Computed values

PBEsol on HSE06 geometries predicts that the scandium-nitrogen pair (Sc_Ga–N_i) in hexagonal GaN (charge 0, spin 1/2, about C1 symmetry, nucleus: Ga with 4 N at 1.92 to 1.94 Å, 2.75 Å from the atom with the most spin) has a ⁶⁹Ga quadrupole coupling constant of 19.8 MHz and a ∫(ρ↑ − ρ↓) dV over the atom's Voronoi cell of 0.030 electrons.